DFT results

Task: estimate the a collision-limit estimate on ωB97M(2)//PBE0-D3(BJ) result for the gas-phase reaction LaCl2(NHMe) → LaCl2 + NHMe (remark: not checked against measurements).
Answer: common logarithm of an upper bound on the high-pressure-limit rate constant in s⁻¹ at 200 °C -24.4, common logarithm of an upper bound on the high-pressure-limit rate constant in s⁻¹ at 300 °C -16.9 and common logarithm of an upper bound on the high-pressure-limit rate constant in s⁻¹ at 400 °C -11.7

Task: estimate the a collision-limit estimate on r2SCAN-D4//PBE0-D3(BJ) result for the gas-phase reaction Zr(MeCp)Et3 → Zr(MeCp)Et2 + Et (remark: not checked against measurements).
Answer: common logarithm of an upper bound on the high-pressure-limit rate constant in s⁻¹ at 200 °C -6.3, common logarithm of an upper bound on the high-pressure-limit rate constant in s⁻¹ at 300 °C -1.7 and common logarithm of an upper bound on the high-pressure-limit rate constant in s⁻¹ at 400 °C 1.5

Q: What does a collision-limit estimate on ωB97M(2)//PBE0-D3(BJ) give for the gas-phase reaction AlF3(NCMe) → AlF3 + MeCN (NCMe: acetonitrile) (remark: not checked against measurements)?
A: The common logarithm of an upper bound on the high-pressure-limit rate constant in s⁻¹ at 200 °C is 3.1, the common logarithm of an upper bound on the high-pressure-limit rate constant in s⁻¹ at 300 °C is 5.5 and the common logarithm of an upper bound on the high-pressure-limit rate constant in s⁻¹ at 400 °C is 7.3.

Q: What does a collision-limit estimate on r2SCAN-D4//PBE0-D3(BJ) give for the gas-phase reaction [BeH2]2 → 2 BeH2 (remark: not checked against measurements)?
A: The common logarithm of an upper bound on the high-pressure-limit rate constant in s⁻¹ at 200 °C is 0.2, the common logarithm of an upper bound on the high-pressure-limit rate constant in s⁻¹ at 300 °C is 3.0 and the common logarithm of an upper bound on the high-pressure-limit rate constant in s⁻¹ at 400 °C is 5.0.